At the ωB97M-V/SMD//B3LYP-D4 with no outer waters level, the water-solvated [Ba(C3H2O4)(H2O)6] complex (distorted dodecahedral, singlet, ligand bound by 2 carboxyl O; ligand, in any protonation state: malonate) shows a highest occupied orbital eigenvalue εH of -9.611 eV, a lowest unoccupied molecular orbital (LUMO) energy (state may be diffuse) of 0.329 eV, a solvation free energy (continuum model) of -307.3 kJ/mol and a molecular electric dipole moment of 26.25 D.
At the r2SCAN on r2SCAN+rVV10 geometries level, an N atom (bonded to 2 N, and to Hf of the surface) of intact adsorbed benzotriazole on HfO2(-111) (monoclinic, hydroxylated, 2.3 terminal OH nm⁻² + 2.3 bridging OH nm⁻²) (adsorbed at a surface density of 0.76 × 10¹⁴ per cm²) shows a net Bader charge of the nitrogen atom in the ground state of -0.20 e, a Bader atomic charge q(N) in the core-hole final state, hole charge counted of -0.45 e and a screening electrons gained by the adsorbate with the core hole (Bader count, which overstates charge transfer) of 0.14.
According to HSE06, the point defect N_O in alpha-aluminum(III) oxide [#167] (charge +2, spin 1/2, about C1 symmetry, nucleus: Al with 5 O at 1.85 to 1.99 Å and 1 N at 1.96 Å, 1.96 Å from the atom with the most spin) (remark: the isotropic part lacks core polarization) has an a_iso(²⁷Al) of -20.0 MHz and a ²⁷Al dipolar hyperfine coupling b (A∥ = a_iso + 2b) of 0.55 MHz.
According to transition-state theory on optB88-vdW//r2SCAN+rVV10, the reaction [C6H6N]* + Ru(EtCp)2 → EtCp* + [C6H6N]Ru(EtCp) (Ru(EtCp)2 = bis(ethylcyclopentadienyl)ruthenium) at a full inhibitor layer of aniline (bound by aniline + OH* → C6H6N* + H2O; 4.2 per nm²), less one molecule per cell, on Cu2O(100) with a bridging OH density of 5.6 nm⁻², as a model of the native oxide on Cu (supercell area 1.43 nm², p_gas = 10 Pa) (remark: not checked against measurements; a surface atom is drawn up, over an unknown barrier; from a constrained structure, not a true saddle; the final products' energy is unknown; with estimated vibrations) has a log10(r_net / s⁻¹) per site at 150 °C, competing reactions neglected of -47.3, a log10(r_net / s⁻¹) per site at 250 °C, competing reactions neglected of -38.7 and a log10(r_net / s⁻¹) per site at 350 °C, competing reactions neglected of -32.8.